{"compound": "the aqueous cleavage of the In-N bond of In(NH2)2(NH3)-NHIn(NH2)2(NH3) (a cluster model of InN) by HF", "system": "3 further explicit waters, etchant at 1 mol/L, a path on which the metal first binds the new group", "method": "ωB97M-V/SMD//B3LYP-D4", "remark": "this method missed its lab check; includes the metal's uptake of water; the metal may hold too few waters; forms with a further bridge, which can be much lower, were left out", "ΔE_elec of the reactant complex vs. separated reactants [kJ/mol]": -321.0, "electronic energy ΔE of the first TS (formation of the indium-fluorine bond) with the isolated reactants as zero [kJ/mol]": -302.8, "INT electronic energy vs. separated reactants (non-water ligand added to metal, target bond unbroken) [kJ/mol]": -315.2, "electronic energy ΔE of the second TS (rupture of the In–N bond) measured from the separated reactants [kJ/mol]": -263.7, "electronic energy ΔE of the product complex referenced to the free reactants [kJ/mol]": -289.0}
{"compound": "zircon-type hafnium silicate", "system": "Ti–P defect pair (Ti_Hf–P_Si), charge -3, spin 1, about C1 symmetry, nucleus: Si with 4 O at 1.60 to 1.63 Å, 3.49 Å from the atom with the most spin", "method": "DD-PBE0 on HSE06 geometries", "remark": "the isotropic part lacks core polarization", "²⁹Si Fermi contact term [MHz]": -4.50, "anisotropic HF interaction constant b for ²⁹Si (defined by A∥ = a + 2b) [MHz]": -0.41}
{"compound": "non-crystalline ZnSnO3", "system": "reaction Sn-O + H2 → Sn-H + H-O of one molecule with one Sn-O bond, 3-bond average, typical sites", "method": "PBE0-D3(BJ) on r²SCAN+rVV10 geometries", "remark": "the same calculation in r2SCAN+rVV10 missed its lab check on reaction energies; a learned potential made the glass; the search is unsure in glasses with a metal; reducing the cations instead may be far more favourable; many such bonds gave no path; at some sites the attacked bond doesn't fully break", "reaction energy relative to the gas-phase molecule and the pristine glass (negative = exothermic) [eV]": 1.22}
{"compound": "amorphous gallium zinc oxide with an atomic Ga:Zn ratio of 1:2", "system": "O atom (bonded to 1 Ga and 2 Zn; 2.81 Å from the defect) at interstitial H (charge -1; as H on metal; nearest metals Zn at 1.7 Å, Zn at 1.7 Å, Zn at 2.6 Å, Ga at 2.7 Å and Zn at 2.7 Å)", "method": "HSE06 on r²SCAN geometries", "remark": "such values missed their lab check; a learned potential made the glass; usually not the lowest form at this charge", "¹⁷O quadrupole coupling constant (C_Q) [MHz]": 5.55}
{"compound": "interfacial diffusion of Ag at the Cu(111)/TaN(0001) coincidence interface with Ta-terminated WC-type TaN", "system": "4:3 heterointerface supercell, azimuthal angle 30°, misfit strain of -0.6% and -0.6% accommodated in TaN", "method": "PBEsol", "remark": "the same calculation in r2SCAN missed its lab check; an idealized interface", "segregation energy from the Cu lattice interior, most stable bulk site as reference (negative = stable segregation) [eV]": -0.03}
{"compound": "the reaction cyclo[C(CH3)CH2CH2CH2CH2]* → cyclo[C(CH3)CH2CH2CH2CH]* + H* on Sc/Si-terminated ScSi(010) (axes c < a < b)", "method": "harmonic transition-state theory on RPBE//rev-vdW-DF2", "log10(k1/s⁻¹), forward step, T = 200 °C": 6.6, "log10(k1/s⁻¹), forward step, T = 300 °C": 7.7, "log10(k1/s⁻¹), forward step, T = 400 °C": 8.5, "log10 of the reverse rate coefficient in s⁻¹ per surface site at 300 °C, for unit coverages of the reacting species": 6.9}
{"compound": "α-alumina", "space_group": "R-3c", "system": "Zn–Hf defect pair (Zn_Al–Hf_Al), charge -1, spin 1/2, about C1 symmetry, nucleus: O with 3 Al at 1.81 to 1.94 Å and 1 Hf at 2.08 Å, 2.08 Å from the atom with the most spin", "method": "r²SCAN on HSE06 geometries", "remark": "in a test radical the isotropic part was over 25% off the all-electron value", "isotropic hyperfine parameter a for ¹⁷O [MHz]": -2.98, "¹⁷O anisotropic hfi parameter (A∥ − a)/2 [MHz]": -6.09}
{"compound": "reaction CH3CH2CH2* → CH3CHCH2* + H* on Al-terminated D023-ZrAl3(110)", "method": "rev-vdW-DF2", "remark": "not checked against measurements", "energy change of the surface reaction, each species adsorbed on its own [eV]": 0.10}
{"compound": "zircon (ZrSiO4)", "system": "vacant Zr site (Va_Zr), spin-polarized, total moment 1 μB at charge state +1 and 0 μB at charge state 0", "method": "DD-r²SCAN", "remark": "such values missed their lab check", "ΔE_rel at q = +1, initial geometry q = 0 [eV]": 1.48, "Huang–Rhys S of the final charge state +1 after a vertical transition at the geometry of charge state 0": 30, "effective phonon energy ħΩ in charge state +1, along the +1/0 configuration coordinate [meV]": 44, "ΔE_rel at q = 0, initial geometry q = +1 [eV]": 1.63, "Huang–Rhys S of the final charge state 0 after a vertical transition at the geometry of charge state +1": 28, "effective phonon energy ħΩ in charge state 0, along the +1/0 configuration coordinate [meV]": 53}
{"compound": "gallium arsenide", "space_group": "F-43m", "system": "ordered Ge-for-Ga substitution (1 per 8 Ga sites), Ga7GeAs8 (F-43m), uncharged cell, pure shear stress on (111) along [11-2], other stresses zero", "method": "HSE06 on r²SCAN geometries", "remark": "on a coarse k-mesh that may miss the band edges", "energy gap Eg at the strain where the r2SCAN stress is largest (top of the filled states to bottom of the empty states, vanishing if the solute adds free electrons or holes) [eV]": 0.00}
{"compound": "homogeneous gas reaction in which Ti(CH3)2I2 and Al(CH3)3 swap ligands to yield Ti(CH3)3I and Al(CH3)2I", "method": "CCSD(T)//ωB97X-D3(BJ)", "remark": "not checked against measurements", "reaction enthalpy ΔHr (298 K) [kJ/mol]": 24.4}
{"compound": "Ru(0001) with no preadsorbed species", "system": "band of the bend of CH bonded to two C and Ru (mixed with the antisymmetric deformation of CH3 bonded to C; C-C stretch of C bonded to two C and O; the highest in wavenumber of 4 such; one mode per cell) at the reacting site after the step Cu(acac)2 → Cu(acac)* + acac*, lateral cell size 1.0 nm²", "method": "r²SCAN+rVV10", "remark": "the product may have lower forms", "assigned motion's contribution to the vibrational band [%]": 29}
{"compound": "beta-Ga2O3", "space_group": "C2/m", "system": "vanadium (V, which isn't a vacancy) on Ga's site, on the Ga site with 4 O neighbours at a mean 1.84 Å, net spin 0 μB at charge +2 and 1 μB at charge +1, in a metastable form at charge +1", "method": "HISS", "remark": "such values missed their lab check", "FWHM at 0 K of the luminescence from electron capture by a centre of charge +2 [eV]": 0.66}
{"compound": "regular oxygen atom near the interface of HfO2 on silicon(001)", "system": "1.2 Å into the amorphous HfO2 from interface 2, the lower (001) face of Si against HfO2, total charge +1, reaction: H in a bond of the channel → H on the interface's O", "method": "HSE06", "remark": "one path at one site in one model; the reactants have a lower arrangement; not checked against measurements", "forward reaction barrier [eV]": 1.13, "energy of the final state relative to the initial state [eV]": -0.77}
{"compound": "silicon dangling bond with three oxygen back bonds near the interface between SiO2 and the polar surfaces of 4H-SiC", "system": "4.6 Å into the amorphous SiO2 from interface 1, the Si face, (0001), of 4H-SiC against SiO2, total charge 0, reaction: Si-H + H2S → Si-SH + H2", "method": "r²SCAN+rVV10 + transition-state theory with a kT/h prefactor", "remark": "one path at one site in one model; an end point may not be fully relaxed; not checked against measurements", "base-10 logarithm of the zero-point-corrected forward rate in s⁻¹ at 125 °C": -11.0, "base-10 logarithm of the zero-point-corrected forward rate in s⁻¹ at 400 °C": -1.0}
{"compound": "amorphous gallium zinc oxide with an atomic Ga:Zn ratio of 2:1", "system": "O atom (bonded to 1 Ga and 2 Zn; to 2 Ga and 2 Zn without the defect; 2.51 Å from the defect) at an O vacancy with one H 3.0 Å away (charge -1; as H on metal; the missing O was bonded to 2 Ga and 2 Zn; the metals nearest to the vacant site are Ga at 1.1 Å, Ga at 1.7 Å, Zn at 2.5 Å, Ga at 3.2 Å and Zn at 3.4 Å)", "method": "HSE06 on r²SCAN geometries", "remark": "such values missed their lab check; a learned potential made the glass; metals trap two of the electrons; includes a lasting rearrangement of the glass", "¹⁷O quadrupole coupling constant (C_Q) [MHz]": 4.56}